DFT results

At the an optimally tuned hybrid with spin-orbit coupling level, monoclinic In17AuSb6S36 (space group No. 6) shows a calculated band gap of 1.89 eV. According to r2SCAN, the (21-1) surface of monoclinic CoSb2 (space group P21/c) (no spin) has an E_vac − E_F of 4.69 eV. According to r2SCAN, a (02-21) slab of rhombohedral Zn9Ir2Ru (space group No. 166) has a surface formation energy of 1.32 J/m². At the DD-r2SCANH with spin-orbit coupling level, Ge2TeS3 (space group I-4) shows a DD-r2SCANH minimum direct gap minus fundamental gap of 0.00 eV. At the RPBE level, the (001) surface of Rh3As2Se4 (space group Pbca) (slab: large) shows an OH adsorption energy (RPBE) of 0.55 eV, an OOH adsorption energy (RPBE) of 3.68 eV and an OH adsorption energy minus OOH adsorption energy using the RPBE functional of -3.12 eV. At the r2SCAN level, a (02-21) slab of rhombohedral CoRe3 (space group No. 166) shows an E_vac − E_F of 4.95 eV. According to r2SCAN, hexagonal Co7Ge4 (space group No. 194) has a formation energy from the elements of -0.01 eV atom⁻¹. At the r2SCAN level, the (331) surface of ZrWCo4 (space group F-43m) shows a surface formation energy of 2.71 J/m². According to r2SCAN+rVV10, LiGdHg7Zn7Se8S8 (space group Cm) has an average volume per atom of 24.2 Å^3/atom. According to r2SCAN, orthorhombic HfGa2O5 (space group No. 63) has an ε_∞ of 3.79, a lowest zone-center optical phonon frequency of 48 cm^-1 and a maximum zone-center phonon frequency with LO-TO splitting of 831 cm^-1. At the r2SCAN level, hexagonal Re7CN2 (space group No. 194) shows a formation energy from the elements of -0.02 eV atom⁻¹. According to r2SCAN, Th3Co3Sn4 (space group I-43d) has a shear modulus μ of 32 GPa and an E of 83 GPa. According to r2SCAN, monoclinic LiGeSiN3 (space group No. 9) has a magnetization M of 0.00 Bohr magnetons per atom. According to r2SCAN, TlAuSe2 (space group Cmcm) has a formation energy from the elements of -0.20 eV atom⁻¹. According to r2SCAN, orthorhombic TiBeN2 (space group No. 33) has a shear modulus μ of 74 GPa and an E of 194 GPa. According to r2SCAN, orthorhombic CoTaB (space group No. 62) has a formation energy from the elements of -0.57 eV atom⁻¹. According to RPBE, a (100) slab of cubic TiCu3Te4 (space group No. 215) (remark: on (100), next to Te and Ti) has a RPBE energy barrier for dissociative chemisorption of H2(g) of 0.74 eV, a ΔE‡(H2* dissociation, RPBE) of 0.99 eV and a DFT-RPBE transition state energy for dissociative chemisorption of H2 of 0.74 eV. At the r2SCAN level, rhombohedral Zn3Zr2Li (space group No. 166) shows a mass per unit volume of 6.37 g/cm³, an E_compound − E_competing phases of 63 meV/atom, an energy of cohesion of 3.13 eV atom⁻¹ and a density of states at the Fermi level of 0.46 per eV per atom. According to an estimate of Ce³⁺'s light (r2SCAN+U ΔSCF and a learned potential's force constants, scaled to measurement), SrMgSiO4 (space group Pnma) has an estimated Ce³⁺ 5d→4f emission energy of 3.12 eV. According to r2SCAN, the (10-12) surface of CaAs2O6 (space group P63/mcm) has a surface formation energy of 0.87 J/m². At the r2SCAN level, Hf4ZrC5 (space group I4/m) shows a bulk modulus K of 243 GPa. At the r2SCAN+rVV10 level, NaNdCoSi (space group P4/nmm) (remark: 4f moments left out) shows a magnetization M of 0.00 Bohr magnetons per atom. According to r2SCAN, rhombohedral LiSbO3 (space group No. 148) has a mass per unit volume of 5.18 g/cm³ and an energy of cohesion of 4.35 eV atom⁻¹. At the G0W0 from r2SCAN (with r2SCAN's spin-orbit coupling added) level, Mg5Tl2In12Si5As4P20 (space group I-42m) shows a calculated E_g^dir (G0W0+SOC) of 1.19 eV and a calculated difference between the direct and fundamental band gaps (G0W0+SOC) of 0.00 eV. At the r2SCAN+rVV10 level, monoclinic Bi3NaSe5 (space group No. 12) shows a mass per unit volume of 6.85 g/cm³, an E_compound − E_competing phases of 15 meV/atom and an energy of cohesion of 3.09 eV atom⁻¹. At the r2SCAN level, the (20-21) surface of Hf4Ni3Pd9 (space group P-6m2) (no spin) shows a surface formation energy of 2.07 J/m². At the r2SCAN level, the (010) surface of NbNi2Cu2 (space group Cmcm) (no spin) shows an E_vac − E_F of 4.98 eV. At the r2SCAN level, K3CuGeSi3 (space group Pmn21) shows a mass per unit volume of 2.47 g/cm³, an E_compound − E_competing phases of 0 meV/atom and an energy of cohesion of 3.20 eV atom⁻¹. According to r2SCAN, YZr3N4 (space group Pm-3m) has a magnetization M of 0.00 Bohr magnetons per atom. At the r2SCAN level, Sr2ZnO3 (space group Immm) shows a mass per unit volume of 5.35 g/cm³, an E_compound − E_competing phases of 90 meV/atom and an energy of cohesion of 4.70 eV atom⁻¹. According to r2SCAN, tetragonal FeNi2Sb (space group No. 129) (remark: the magnetic order is undecided) has a magnetization M of 0.88 Bohr magnetons per atom. According to r2SCAN, monoclinic Pt2Pd5Fe2 (space group No. 8) has a mass per unit volume of 13.09 g/cm³, an E_compound − E_competing phases of 6 meV/atom, an energy of cohesion of 4.78 eV atom⁻¹ and a density of states at the Fermi level of 0.52 per eV per atom.